First-principles data

The (01-12) face of Sn2ZrBa3O9 [P-3m1, No. 164] (half a plane of O termination above BaSnO, 2 O and BaZrO, from the bulk band edges) was studied in r2SCAN meta-GGA, where its ionization energy equals 6.0 eV. The (11-20) face of WMg3O6 [R-3, No. 148] (O termination above 2 Mg, from the bulk band edges) was studied in r2SCAN meta-GGA, where its ionization energy equals 6.6 eV. Within HSE06 hybrid DFT, the (110) face of La5Si3N9 [Cmce, No. 64] (half a plane of La4N4 termination above La, from the bulk band edges) is found to have an ionization energy of 3.3 eV. The (011) surface of Cs3MnO3 [P-1] (ending in Cs over Cs and Cs, from the bulk band edges) was studied in HSE06 hybrid DFT (remark: The ionisation energy lies outside the usual range, so it may be wrong), where its ionization energy equals 2.5 eV. Within HSE06 hybrid DFT, the (001) face of nickel(II) metaphosphate [C2/c, No. 15] (half a plane of O termination above half a plane of Ni, P, O, half a plane of O and O, from the bulk band edges) is found to have an ionization energy of 9.8 eV. Within r²SCAN+U, the (31-1) surface of Ca2Mn3O8 [C2/m] (ending in 2 O over Mn, from the bulk band edges) is found to have an ionization energy of 6.4 eV. The (100) surface of Sr6SnO8 [Fm-3m] (ending in Sr2SnO4 over O, from the bulk band edges) was studied in r2SCAN meta-GGA, where its ionization energy equals 4.5 eV. The (100) face of perovskite RhBiO3 (2 O termination above Bi, from the bulk band edges) was studied in r2SCAN meta-GGA, where its ionization energy equals 5.1 eV. The (001) surface of Cs3HgBr5 [Pnma] (ending in Br over Br and 2 Cs, from the bulk band edges) was studied in r²SCAN+rVV10, where its ionization energy equals 6.7 eV. The (101) face of CdAg2GeS4 [I-42m, No. 121] (half a plane of Cd termination above S, from the bulk band edges) was studied in r2SCAN meta-GGA, where its ionization energy equals 5.7 eV. The (100) surface of Bi12GeO20 [I23] (ending in half a plane of O over 2 O, from the bulk band edges) was studied in HSE06 hybrid DFT, where its ionization energy equals 5.4 eV. The (311) face of BiCa2O4 [Fd-3m, No. 227] (O (out of 4 O) termination above half a plane of Ca, 3 O (out of 4 O) and Bi, from the bulk band edges) was studied in r2SCAN meta-GGA, where its ionization energy equals 4.4 eV. The (100) face of double perovskite InBa2SbO6 (InSbO4 termination above O, from the bulk band edges) was studied in r2SCAN meta-GGA, where its ionization energy equals 6.0 eV. Within r²SCAN+U, the (100) face of TiCsF4 [P4/nmm, No. 129] (half a plane of CsF termination above F, from the bulk band edges) is found to have an ionization energy of 3.6 eV. Within HSE06 hybrid DFT, the (010) face of GeB3 [Imma, No. 74] (half a plane of Ge termination above Ge, from the bulk band edges) is found to have an ionization energy of 5.7 eV. Within r2SCAN meta-GGA, the (111) surface of PtIn6Ga2O8 [Fm-3m] (ending in 3 O over In3Ga, from the bulk band edges) is found to have an ionization energy of 5.5 eV. The (010) surface of CsBi2Br7 [P-1] (ending in Br over Br and Cs, from the bulk band edges) was studied in HSE06 hybrid DFT, where its ionization energy equals 7.2 eV. Within HSE06 hybrid DFT, the (001) face of NaP15 [P-1, No. 2] (P termination above 2 P, 2 P, P and P, from the bulk band edges) is found to have an ionization energy of 5.8 eV. Within HSE06 hybrid DFT, the (210) face of ordered Ba0.25Sr0.75O [Pm-3m, No. 221] (BaO (out of BaSrO2) termination above Sr2O2, from the bulk band edges) is found to have an ionization energy of 3.5 eV. The (001) face of ordered Ba0.75Sr0.25MoO4 [P1, No. 1] (Ba termination above O and O, from the bulk band edges) was studied in r2SCAN meta-GGA, where its ionization energy equals 5.8 eV. The (10-1) face of potassium selenate tellurate [C2/c, No. 15] (K termination above H, from the bulk band edges) was studied in r2SCAN meta-GGA, where its ionization energy equals 6.5 eV. Within r2SCAN meta-GGA, the (01-12) face of Sn3Co2Te3 [R-3, No. 148] (Te termination above Sn3Te2, from the bulk band edges) is found to have an ionization energy of 4.7 eV. Within r2SCAN meta-GGA, the (10-1) face of YbSr2SbO6 [P21/c, No. 14] (O termination above O and O, from the bulk band edges) is found to have an ionization energy of 5.8 eV. The (001) face of MgCu2SiSe2S2 [Fmm2, No. 42] (half a plane of Cu termination above 2 S, from the bulk band edges) was studied in r2SCAN meta-GGA, where its ionization energy equals 4.9 eV.